DFT results

We ran r²SCAN on the 4H polytype of SiC (P6₃mc) with antimony substituted for 2.08% of its silicon atoms (1.0×10²¹ dopants per cm³) (periodic array of neutral dopants, site beside 4 C (hexagonal), at the undoped r2SCAN lattice, site symmetry 3m) (remark: not checked against measurements; another form is close in energy, and other methods may prefer it) and found that its change from spin-orbit coupling in the Fermi level's depth in the band (undoped host with as many electrons in rigid bands) is 0.000 eV.
We ran r²SCAN on Si3Ge:Bi (P-4m2, 4.17% of Si sites, [Bi] = 1.5×10²¹ cm⁻³) (ordered alloy, periodic array of neutral dopants, site beside 2 Si and 2 Ge, at the undoped r2SCAN lattice, site symmetry mm2) (remark: not checked against measurements; another form is close in energy, and other methods may prefer it) and found that its change from spin-orbit coupling in the Fermi level's depth in the band (undoped host with as many electrons in rigid bands) is 0.000 eV.
We ran r²SCAN on crystalline germanium (Fd-3m) doped to 1.4×10²¹ cm⁻³ with substitutional indium (3.12 atomic percent) (periodic array of neutral dopants, at the undoped r2SCAN lattice, conduction band edge taken at L) (remark: not checked against measurements) and found that its change from spin-orbit coupling in the Fermi level's depth in the band (undoped host with as many holes in rigid bands) is 0.092 eV.
When Ge:In (Fd-3m, [In] = 6.8×10²⁰ cm⁻³, 1.56% of Ge sites) (periodic array of neutral dopants, at the undoped r2SCAN lattice, conduction band edge taken at L) is calculated with r²SCAN (remark: not checked against measurements), the change from spin-orbit coupling in the Fermi level's depth in the band (undoped host with as many holes in rigid bands) is 0.091 eV.
When 2H-MoSe2 (P63/mmc) with P on 1.56% of the Se sites (5.0×10²⁰ cm⁻³) (bulk layered crystal, periodic array of neutral dopants, at the undoped r2SCAN+rVV10 lattice) is calculated with r2SCAN on r2SCAN+rVV10 geometries (remark: not checked against measurements), the change from spin-orbit coupling in the Fermi level's depth in the band (undoped host with as many holes in rigid bands) is 0.002 eV.
When InP (F-43m) with Mg on 1.56% of the In sites (3.1×10²⁰ cm⁻³) (periodic array of neutral dopants, at the undoped r2SCAN+rVV10 lattice) is calculated with r²SCAN (remark: not checked against measurements), the change from spin-orbit coupling in the Fermi level's depth in the band (undoped host with as many holes in rigid bands) is 0.025 eV.
When 2H-WS2:V (P63/mmc, 12.5% W-site substitution, [V] = 2.3×10²¹ cm⁻³) (neutral impurities arranged periodically in the bulk layered host, at the pure host's r2SCAN+rVV10 lattice constants) is calculated with r2SCAN on r2SCAN+rVV10 geometries (remark: not checked against measurements), the change from spin-orbit coupling in the Fermi level's depth in the band (undoped host with as many holes in rigid bands) is -0.058 eV.
We ran r²SCAN on 3C-SiC (F-43m) with Al on 1.56% of the Si sites (7.6×10²⁰ cm⁻³) (periodic array of neutral dopants, at the undoped r2SCAN lattice) (remark: not checked against measurements) and found that its change from spin-orbit coupling in the Fermi level's depth in the band (undoped host with as many holes in rigid bands) is 0.005 eV.
We ran r²SCAN on bulk GaN (P63mc) in which oxygen occupies 2.78% of the nitrogen positions (impurity density 1.2×10²¹ cm⁻³) (regularly spaced neutral dopants, constrained to the pristine r2SCAN cell) (remark: not checked against measurements) and found that its change from spin-orbit coupling in the Fermi level's depth in the band (undoped host with as many electrons in rigid bands) is 0.000 eV.
We ran r²SCAN on InP (F-43m) with S on 3.7% of the P sites (7.3×10²⁰ cm⁻³) (periodic array of neutral dopants, at the undoped r2SCAN+rVV10 lattice) (remark: not checked against measurements) and found that its change from spin-orbit coupling in the Fermi level's depth in the band (undoped host with as many electrons in rigid bands) is -0.002 eV.
We ran r²SCAN on P-4m2 Si3Ge with 12.5% P substitution on the Ge sublattice (1.5×10²¹ cm⁻³) (ordered alloy host at its undoped r2SCAN lattice constants, with a periodic neutral impurity array) (remark: not checked against measurements) and found that its change from spin-orbit coupling in the Fermi level's depth in the band (undoped host with as many electrons in rigid bands) is 0.000 eV.
We ran r2SCAN on r2SCAN+rVV10 geometries on 2H-WSe2 (P63/mmc) with V on 2% of the W sites (3.2×10²⁰ cm⁻³) (bulk layered crystal, periodic array of neutral dopants, at the undoped r2SCAN+rVV10 lattice) (remark: not checked against measurements) and found that its change from spin-orbit coupling in the Fermi level's depth in the band (undoped host with as many holes in rigid bands) is -0.033 eV.
We ran r²SCAN on InP (F-43m) with C on 1.56% of the P sites (3.1×10²⁰ cm⁻³) (periodic array of neutral dopants, at the undoped r2SCAN+rVV10 lattice) (remark: not checked against measurements) and found that its change from spin-orbit coupling in the Fermi level's depth in the band (undoped host with as many holes in rigid bands) is 0.025 eV.
We ran r²SCAN on β-Ga2O3 (C2/m) with Zr on 8.33% of the Ga sites (3.2×10²¹ cm⁻³) (periodic array of neutral dopants, site beside 6 O, at the undoped r2SCAN lattice) (remark: not checked against measurements) and found that its change from spin-orbit coupling in the Fermi level's depth in the band (undoped host with as many electrons in rigid bands) is 0.000 eV.
We ran r²SCAN on Si3Ge:Sb (P-4m2, 4.17% of Si sites, [Sb] = 1.5×10²¹ cm⁻³) (ordered alloy, periodic array of neutral dopants, site beside 2 Si and 2 Ge, at the undoped r2SCAN lattice, site symmetry mm2) (remark: not checked against measurements; another form is close in energy, and other methods may prefer it) and found that its change from spin-orbit coupling in the Fermi level's depth in the band (undoped host with as many electrons in rigid bands) is 0.000 eV.
We ran r²SCAN on InP (F-43m) with Si replacing 3.12% of the In atoms (6.1×10²⁰ cm⁻³) (periodic neutral dopants, pristine r2SCAN+rVV10 cell) (remark: not checked against measurements) and found that its change from spin-orbit coupling in the Fermi level's depth in the band (undoped host with as many electrons in rigid bands) is -0.003 eV.